DFT results

formula	system	theory	remark	calculated change in the band gap on doping (between the host-like band edges) [eV]
F-43m GaAs host with calcium incorporated at 3.12% of the gallium lattice positions (6.9×10²⁰ cm⁻³)	regularly spaced neutral dopants, constrained to the pristine r2SCAN cell, no SO coupling	r²SCAN	the same calculation in HSE06 missed its lab check	-0.012